DFT results

Q: What does r2SCAN with HSE06 band edges give for Cu on Zn's site in Zn3O(SO4)2 in P21/m (site 2a at 0 0 0, in the growth that favours it most)?
A: The formation energy with Fermi level in mid gap is 0.21 eV.

Task: estimate the DFT-HSE06 result for antisite In on the Cu sublattice in 2H-CuInO2 (remark: further charges may be stable).
Answer: transition level above valence band (+2/+1) 0.34 eV, transition level below conduction band (+2/+1) 1.34 eV, transition level above valence band (+1/0) 1.16 eV and transition level below conduction band (+1/0) 0.52 eV

Q: What does r2SCAN+U+rVV10 give for the beta-Ni(OH)2 (0001) surface (outermost layer H, subsurface O)?
A: The cleavage energy is 43.9 meV/Å², the empty surface states below conduction bottom is 0.96 eV and the tensile surface stress averaged over directions is 0.3 N/m.

Q: What does r2SCAN+rVV10 give for the tetragonal Sr4CaTe5 (001) surface in I4/mmm, tetragonal (outermost layer SrTe, subsurface SrTe and CaTe, from the bulk band edges)?
A: The ionization potential is 4.67 eV.